Within PBE0-D3(BJ)//ωB97X-D3(BJ), the gas-phase dissociative ionization e⁻ + ZrH(NHMe)3 → Zr(NHMe)3 + H⁺ + 2 e⁻ (remark: not checked against measurements) is found to have a thermochemical threshold at 0 K of 16.64 eV.
the gas-phase dissociative electron attachment e⁻ + TeHPh → TePh + H⁻ was studied in CCSD(T)//ωB97X-D3(BJ) (remark: not checked against measurements), where its thermochemical threshold at 0 K equals 1.93 eV.
electron-impact ion-pair formation from gas-phase Pb(OH) giving Pb⁺ + OH⁻ was studied in B2GP-PLYP-D3(BJ)//ωB97X-D3(BJ) (remark: not checked against measurements), where its thermochemical threshold at 0 K equals 8.07 eV.
the gas-phase dissociative ionization e⁻ + Ta(NtBu)H2 → Ta(NtBu)H⁺ + H + 2 e⁻ was studied in ωB97M-V//ωB97X-D3(BJ) (remark: not checked against measurements), where its thermochemical threshold at 0 K equals 9.94 eV.
Within CCSD(T)//ωB97X-D3(BJ), the gas-phase dissociative electron attachment e⁻ + MgCp(SH) → MgCp + SH⁻ (remark: not checked against measurements) is found to have a thermochemical threshold at 0 K of 1.40 eV.
Within r2SCAN-D4//ωB97X-D3(BJ), O⁻ production by DEA to gas-phase InOBr with InBr as the neutral fragment (remark: not checked against measurements) is found to have a thermochemical threshold at 0 K of 0.93 eV.
Within PBE0-D3(BJ)//ωB97X-D3(BJ), the polar dissociation of an isolated ReOF2 molecule to ReOF⁺ and F⁻ by electron impact (remark: not checked against measurements) is found to have a thermochemical threshold at 0 K of 11.24 eV.
the gas-phase electron-impact dissociative ionization RuO3F + e⁻ → O⁺ + RuO2F + 2e⁻ was studied in PBE0-D3(BJ)//ωB97X-D3(BJ) (remark: not checked against measurements), where its thermochemical threshold at 0 K equals 17.03 eV.
the gas-phase dissociative ionization e⁻ + SiCl3(dmp) → SiCl2(dmp)⁺ + Cl + 2 e⁻ (dmp: 3-dimethylaminopropyl) was studied in ωB97M-V//ωB97X-D3(BJ) (remark: not checked against measurements), where its thermochemical threshold at 0 K equals 9.05 eV.
Within B2GP-PLYP-D3(BJ)//ωB97X-D3(BJ), the gas-phase dissociative electron attachment e⁻ + GeCl3Br → GeCl2Br⁻ + Cl (remark: not checked against measurements) is found to have a thermochemical threshold at 0 K of -0.09 eV.
the polar dissociation of an isolated SiF3 molecule to SiF2⁺ and F⁻ by electron impact was studied in PBE0-D3(BJ)//ωB97X-D3(BJ) (remark: not checked against measurements), where its thermochemical threshold at 0 K equals 11.90 eV.
the gas-phase ion-pair formation e⁻ + SnCl2(NEtMe) → SnCl(NEtMe)⁺ + Cl⁻ + e⁻ was studied in ωB97M-V//ωB97X-D3(BJ) (remark: not checked against measurements), where its thermochemical threshold at 0 K equals 6.43 eV.